Calculated properties

CuAu7(SeO3)8 (P1) was studied in optB86b-vdW, where its volume per atom equals 15.4 Å³ per atom.

Within r2SCAN meta-GGA, strontium palladium arsenide (SrPd2As2) (I4/mmm) is found to have a bulk modulus K of 90 GPa.

Within r2SCAN meta-GGA, ordered Hf0.5Zr0.5O2 (I4_1/a) is found to have a bulk modulus K of 194 GPa.

H at an interstitial site in ordered AlSb0.5As0.5 (Pmm2) was studied in r2SCAN+rVV10, against HSE06's band edges, where its ΔE_form(H_i, q = +1) at the VBM equals 1.82 eV.

Within r2SCAN meta-GGA, bismuth uranium oxide (Bi6UO12) (R-3) is found to have a shear modulus of 28 GPa and a Young's modulus of 73 GPa.

Within HSE06 hybrid DFT, Zn11SnTe8Se4 (P1) is found to have a calculated VBM–CBM gap of 1.21 eV.

the Co-Ir-Al compound Co3Ir4Al (P4/mmm) was studied in r2SCAN meta-GGA, where its volume per atom equals 12.9 Å³ per atom.

Within r2SCANh, palladium hafnium nitride (PdHf11N16) (P2) is found to have a calculated E_g^SOC of 0.72 eV, a density of 12.34 g/cm3 and an energy relative to competing phases of 220 meV atom⁻¹.

Within r2SCAN meta-GGA, Ca2Ge7O16 (P-4b2) is found to have a shear modulus of 35 GPa and a Young's modulus of 97 GPa.

Within r2SCAN+U, Na3Dy4Cu24NiO32 (R-3) (remark: 4f moments left out; the magnetic order is undecided) is found to have a magnetic moment per atom of 0.01 μB per atom.

lanthanum ruthenium rhodium silicide (La10Ru7Rh3Si10) (P-4m2) was studied in r2SCAN meta-GGA, where its formation energy from the elements equals -0.90 eV per atom.

The (101) surface of Sc2ON (I41/amd) was studied in r2SCAN meta-GGA, where its surface formation energy equals 1.80 J/m2.

Cd2SnGeP4 (I-4) was studied in r2SCAN meta-GGA, where its formation energy from the elements equals -0.17 eV per atom.

Within r2SCAN meta-GGA, the (132) facet of nickel gallium silicide (Ni3Ga2Si4) (Immm) (non-spin-polarized) is found to have a surface formation energy of 1.48 J/m2.

The (01-11) facet of lanthanum aluminum nitride (LaAlN2) (P3_121) was studied in r2SCAN meta-GGA (remark: may be polar), where its surface formation energy equals 1.76 J/m2.

Within r2SCAN meta-GGA, TlHf21Sb13N15 (R3) is found to have a bulk modulus K of 39 GPa.

a LiPt4CuZnAl(113) slab (P4/mmm) was studied in GGA-PBEsol, where its work function φ equals 4.66 eV.

Within revTPSS, the Ti-Ru-Al compound TiRu3Al2 (P-3m1) is found to have a magnetic moment per atom of 0.00 μB per atom.

A Cr-on-Sc substitution in Sc2O2Se (P2_1/m) was studied in r2SCAN, against HSE06's band edges, where its defect acceptor level above the valence band edge equals 1.81 eV and its depth ΔE of the deepest defect level from the closer of E_c and E_v equals 1.19 eV.

Within r2SCAN meta-GGA, TiWGe2Sb2 (P4mm) is found to have a volume per atom of 18.4 Å³ per atom.

a NaLiMgSiTe4(230) slab (Pc) was studied in r2SCAN+rVV10, where its surface formation energy equals 0.38 J/m2.

Mn2IrB2 (Cmmm) was studied in r2SCAN meta-GGA, where its magnetic moment per atom equals 0.00 μB per atom.

CdAsP (I2_12_12_1) was studied in r2SCAN meta-GGA, where its density equals 5.07 g/cm3, its energy relative to competing phases equals 30 meV atom⁻¹ and its atomization energy per atom equals 2.59 eV per atom.

a ZnSnSbP(10-1) slab (Cc) was studied in r2SCAN+rVV10, where its surface formation energy equals 0.68 J/m2.

lithium copper molybdenum oxide (Li3CuMo2O8) (R3) was studied in r2SCAN+U, where its formation energy from the elements equals -2.00 eV per atom.

The (110) facet of calcium tin telluride (CaSnTe2) (P4/nmm) was studied in r2SCAN+rVV10, where its surface formation energy equals 0.38 J/m2.

Within r2SCAN meta-GGA, a C12A7(110) slab (I-4) (remark: perhaps lowered by a distortion) is found to have a surface formation energy of 1.17 J/m2.

Within r2SCAN meta-GGA, ruthenium tantalum oxide (RuTa2O6) (P4_2/mnm) is found to have a shear modulus of 92 GPa and a Young's modulus of 244 GPa.

Within the study of adsorption in HSE06 (starting from r2SCAN's structures), the (001) facet of nickel iridium osmium telluride (Ni10Ir5OsTe32) (C2) is found to have a H adsorption energy (HSE06) of -0.48 eV, a S adsorption energy (HSE06) of 0.39 eV and a ΔΔE_ads(H − S) from HSE06 hybrid DFT of -0.87 eV.

Ba2Ac3AsS4 (I4/mmm) was studied in r2SCAN meta-GGA, where its formation energy from the elements equals -2.25 eV per atom.

Within r2SCAN meta-GGA, Ca15Ti15Ru2O48 (P1) is found to have a volume per atom of 11.2 Å³ per atom.

ordered Zn7In0.5Ga1.5O10 (Cmc2_1) was studied in r2SCAN meta-GGA, where its magnetic moment per atom equals 0.00 μB per atom.